At the HSE level, rhombohedral PbNb2O6 [R3m] shows a calculated minimum direct band gap of 4.04 eV. At the HSE level, CaGd$_2$O$_4$ [Pnma, orthorhombic] shows a calculated minimum direct band gap of 5.00 eV and a calculated E$_g$^SOC of 4.95 eV. According to HSE, CdZn$_4$Te$_5$ [P3m1, trigonal] has a calculated minimum direct band gap of 1.81 eV. At the HSE level, RbLaW2O8 [C2/m] shows a calculated minimum direct band gap of 5.29 eV, a calculated E$_g$^SOC of 5.21 eV, a calculated density of 6.77 g/cm3 and an energy relative to competing phases of -28 meV per atom.